Simulation summary

formula & system & theory & Ni–F distance [Å] & Ni–Cl distance [Å] & angle subtended at Ni by Cl and F [degrees] \\
\hline
gaseous NiFCl & name: chlorofluoronickel & ωB97X-D3(BJ) & 1.726 & 2.054 & 180 \\